transition-state theory on RPBE//r²SCAN+rVV10 run on α-cristobalite SiO2(101) with 4.9 single silanols per nm², reaction O-Ni(C5H5)* + NH3 → O-Ni(NH2)* + CpH (co-reactant's ligand exchange; following O-H* + NiCp2 → O-Ni(C5H5)* + CpH; the grafted Ni is bonded to one O of the surface), 1.63 nm² cell (remark: r2SCAN+rVV10 missed its lab check on barriers) finished: log10 of the rate constant of crossing the barrier in s⁻¹ (from the adsorbed state, 300 °C) = -5.8, log10 of the rate constant of crossing the barrier in s⁻¹ (from the adsorbed state, 400 °C) = -3.1
transition-state theory on RPBE//r²SCAN+rVV10 run on clean Ge(001)-2x1, reaction H2Se(g) → SeH* + H* (dissociative adsorption) at the two atoms of one dimer (bare Ge and bare Ge), slab model with a 2.56 nm² lateral cell (remark: r2SCAN+rVV10 missed its lab check on barriers) finished: log10 of the rate constant of crossing the barrier in s⁻¹ (from the adsorbed state, 300 °C) = 10.7, log10 of the rate constant of crossing the barrier in s⁻¹ (from the adsorbed state, 400 °C) = 11.0, log10 of the rate constant of crossing the barrier in s⁻¹ (from the adsorbed state, 500 °C) = 11.1
transition-state theory on HSE06-D3(BJ)//r²SCAN+rVV10 with a CCSD(T) cluster correction run on Si(110), with one H on each top Si atom, reaction Si-H* + AlMe3 → Si-AlMe2* + CH4 (ligand exchange on a hydrogen-ended surface), 1.25 nm² cell (remark: not checked against measurements) finished: log10 of the rate constant of crossing the barrier in s⁻¹ (from the adsorbed state, 300 °C) = 0.4, log10 of the rate constant of crossing the barrier in s⁻¹ (from the adsorbed state, 400 °C) = 2.2